Computed values

HSE06 on r2SCAN geometries run on amorphous In-Ga-O with In:Ga = 1:5, Ga atom (bonded to 4 O; 3.47 Å from the defect) at interstitial H (charge +1; as a hydroxyl; nearest metals Ga at 2.5 Å, Ga at 2.6 Å, In at 2.8 Å, Ga at 2.8 Å and In at 2.9 Å) (remark: such values missed their lab check; a learned potential made the glass) finished: quadrupole coupling C_Q of ⁷¹Ga = -11.1 MHz
HSE run on oxygen interstitial (O_i) in the vicinity of the SiO₂–4H-SiC(11̄00) interface, 0.0 Å into the 4H-SiC from interface 2, bonded to 2 Si at charge +1, bonded to 2 Si at charge -2 (remark: one site in one model; the defect moves or rebonds away from this site; this method missed its lab check) finished: isotropic C-13 hyperfine coupling of the atom with the most spin (charge state +1) = 27.0 MHz
r2SCAN molecular dynamics run on GaN in P6₃mc, no. 186, N primary knock-on atom (PKA), wurtzite structure, bonded to 4 Ga, 192-atom cell at 0 K, kicked along [-1 0.57 0.43 0.55], 33° from pointing at a bonded neighbour, on a line that passes 1.1 Å from the Ga atom 1.6 Å ahead, one trajectory after a recoil of 17.2 eV finished: kinetic energy of the struck atom (at 27.06 fs) = 2.06 eV, kinetic energy of the struck atom (at 39.56 fs) = 0.77 eV, kinetic energy of the struck atom (at 58.59 fs) = 1.23 eV, kinetic energy of the struck atom (at 86.89 fs) = 0.53 eV, kinetic energy of the struck atom (at 132.47 fs) = 0.13 eV, kinetic energy of the struck atom (at 195.63 fs) = 0.11 eV
rev-vdW-DF2 run on elementary step N₂O* → N₂* + O* on Mo(110) precovered with 2.3 cyclopentadienyl groups per nm², 1.75 nm² cell (remark: this method missed its lab check on clean surfaces' barriers) finished: reverse activation barrier from the separately adsorbed products = 2.96 eV, energy of the transition state relative to the gas-phase reactant = -3.23 eV
rev-vdW-DF2 run on CH₃CHC* → CH₂CHC* + H* on θ-CuAl₂(101) (Al/Cu-terminated) finished: C-H distance in the transition state (breaking bond) = 1.84 Å, magnitude of the transition state's imaginary frequency (rigid slab) = 503 cm-1, net Bader charge on the adsorbate in the transition state = -1.97 e, zero-point correction to the forward barrier = -0.18 eV
PBE0-D3(BJ) on r2SCAN+rVV10 geometries run on Al₂SiO₅ in non-crystalline form, reaction Si-O + HCl → Si-Cl + H-O of one molecule with one Si-O bond, at one 1.63 Å bond picked as typical, with the attacked Si bonded to 4 O, and the leaving O to 2 Si at an angle of 137° to the bond (remark: barely checked against measurements; a learned potential made the glass; other bonds change too; probably about 0.2 eV too low, to judge by coupled cluster on molecules; the search is unsure in glasses with a metal; includes a lasting rearrangement of the glass) finished: transition-state energy (relative to the free gas and the empty glass) = 1.77 eV
HSE run on beta-Ga₂O₃, Bi_{Ga}, on the Ga site with 6 O neighbours at a mean 2.00 Å, net spin 1 μB at charge +1 and 0 μB at charge 0 (remark: the host also self-traps holes; such barriers missed their lab check, and real ones can be far lower) finished: classical capture barrier from the configuration-coordinate curves (hole capture at charge 0) = 0.41 eV, Marcus capture barrier (hole capture at charge 0) = 0.32 eV
r2SCAN+rVV10 run on isolated HF molecule on free-standing monolayer 1H-MoS₂ with two missing S atoms, one from each face and as near each other as the lattice allows, in its physisorption well (remark: the molecule can also react with the sheet) finished: distance of its centre of mass from the sheet's mid-plane = 3.35 Å, lateral distance of its centre of mass from the defect's centre = 0.06 Å, angle between the line from the molecule's F to its H and the normal that points away from the sheet = 176 degrees, Bader charge of the molecule = -0.09 e, shortest distance from the molecule's H to the sheet's Mo = 2.95 Å, F-H bond length in the molecule = 0.944 Å